First-principles data

When PtFe₂ (Fd3̄m) is calculated with PBEsol+DMFT, the calculated E_gap is 0.00 eV.
We ran r²SCANh on barium monotelluride (Pm3̄m) (at 6 GPa) and found that its calculated E_gap is 1.32 eV.
When Pt₂Co₃Fe (P2/m) is calculated with HISS (remark: doubtful: it relaxed to a cell whose proportions differ from the given one's by over 8%), the calculated E_gap is 0.00 eV.
We ran r²SCAN0 on AlGaLi₂Se₂S₂ (C2) (on the lattice of Li2InAlSe2S2) and found that its calculated E_gap is 3.90 eV.